First-principles data

Compound	Symmetry	Theory	D(E) averaged from about 0.4 eV below to about 0.4 eV above E_F [states/eV per atom]
C4HfNZr7	R3m, #160	DFT (LDA)	0.392